SnSi4N6 (P21/m) / r2SCAN / computed band gap E_g: 1.67 eV
Ca2C3 (I-43d) / r2SCAN / crystal density: 2.55 g/cc / decomposition energy ΔE_d (compound minus competing phases): 146 meV/atom / cohesive energy of the solid: 5.54 eV atom⁻¹ / N(E_F): 0.28 per eV per atom
BeIrSbS2 (Pca21) / r²SCAN+rVV10 / ΔH_f: -0.80 eV atom⁻¹
EuGe2-type barium silicide, spin-orbit: if heavy / anisotropic Eliashberg theory in r²SCAN / anisotropic Eliashberg Tc with the r2SCAN functional (incl. SOC correction, if any): 0.1 K
delafossite AgAlO2 (R-3m), temperature: 300 / r2SCAN / maximum directional lattice thermal conductivity at 300 K from the Boltzmann transport equation with r2SCAN: 46.05 W/(m K) / isotopically pure average lattice thermal conductivity at 300 K (r2SCAN, BTE): 43.85 W/(m K) / τ_4ph⁻¹/τ_tot⁻¹ for heat-carrying modes (r2SCAN-BTE, T = 300 K): 12.2 % / r2SCAN BTE mean free path Λ_50 at 50% thermal conductivity accumulation at 300 K: 48.3 nm / a-axis lattice thermal conductivity at 300 K (r2SCAN, phonon BTE): 46.05 W/(m K) / lattice thermal conductivity along the b axis at 300 K (BTE, r2SCAN): 46.05 W/(m K)
NaMg2Bi2 (No. 12) / r²SCAN+rVV10 / bulk elastic modulus: 27 GPa
NiHfO3 (No. 161) / HSE06, on the structure from r²SCAN+U / high-frequency dielectric constant ε_∞: 4.28
ordered Mg0.25Hg0.75Te (No. 215), temperature: 600, bands: hse06, carriers: holes, doping: 19 / strained cells' levels (r²SCAN, without spin-orbit coupling) / hole deformation potential: 1.9 eV
MoTe2 (molybdenum(IV) telluride) (No. 194) / HSE06+D3 / high-frequency dielectric constant ε_∞: 16.43 / lowest zone-center optical phonon frequency: 37 cm⁻¹ / max. Gamma-point phonon frequency (incl. LO/TO splitting): 314 cm⁻¹; vs experiment: electronic permittivity = 20.3 (2H, in the basal plane, infrared reflectivity)
In5SnO8(111) slab (No. 216) / r²SCAN+rVV10 / surface energy: 0.51 J/m²
Ti3Ta6O14 (No. 2) / r²SCAN+U / G: 80 GPa / Young's modulus E: 207 GPa
chalcopyrite cadmium silicon diphosphide / QSGW with the vertex / bandgap E_g (QSGW + vertex): 2.25 eV / smallest direct gap in vertex-corrected quasiparticle self-consistent GW: 2.25 eV; vs experiment: band gap = 2.2 eV (chalcopyrite, 298 K), smallest direct gap = 2.75 eV (chalcopyrite, 300 K, A, B, C transitions unresolved, electroreflectance)
Cs2BeSnTe4(012) slab (No. 70) / r²SCAN+rVV10 / surface energy: 0.20 J/m²
ZnHfN2 (No. 26) / PBEsol / bulk elastic modulus: 152 GPa
ScTc2 (No. 139) / r2SCAN / cell volume per atom: 16.0 A^3/atom
TiTa4N6 (No. 182) / PBEsol / G: 204 GPa / Young's modulus E: 498 GPa